{"formula": "orthorhombic hafnium carbide Hf3C2", "sg": "Fddd", "xc": "r²SCAN+rVV10", "heat of formation [eV atom⁻¹]": -0.95}
{"formula": "monoclinic CuGeSiP3", "sg": "Cm", "xc": "r²SCAN", "heat of formation [eV atom⁻¹]": -0.20}
{"formula": "hexagonal zirconium telluride Zr2Te", "sg": "P63/mmc", "xc": "r²SCAN", "heat of formation [eV atom⁻¹]": -0.62}
{"formula": "orthorhombic yttrium nickel germanide Y2NiGe", "sg": "Amm2", "xc": "r²SCAN", "heat of formation [eV atom⁻¹]": -0.71}
{"formula": "WMo", "sg": "Cmmm", "xc": "GGA-PBEsol", "heat of formation [eV atom⁻¹]": 0.00}
{"formula": "PrOs2P2", "sg": "P3221", "xc": "r²SCAN", "heat of formation [eV atom⁻¹]": -0.87}
{"formula": "triclinic SnLi3B5O10", "sg": "P-1", "xc": "r²SCAN", "heat of formation [eV atom⁻¹]": -2.41}
{"formula": "cubic hafnium platinum silicide HfPtSi", "sg": "F-43m", "xc": "r²SCAN", "heat of formation [eV atom⁻¹]": -1.11}
{"formula": "Ba4GaTaO8", "sg": "Cmmm", "xc": "r²SCAN", "heat of formation [eV atom⁻¹]": -2.98}
{"formula": "hexagonal niobium aluminum boride Nb3AlB8", "sg": "P6/mmm", "xc": "r²SCAN", "heat of formation [eV atom⁻¹]": -0.57}
{"formula": "tetragonal Be8AuGe7As16", "sg": "I-4", "xc": "r²SCAN", "heat of formation [eV atom⁻¹]": -0.19}
{"formula": "monoclinic dipotassium cyanamide (K2CN2)", "sg": "C2/m", "xc": "r²SCAN", "heat of formation [eV atom⁻¹]": -0.60}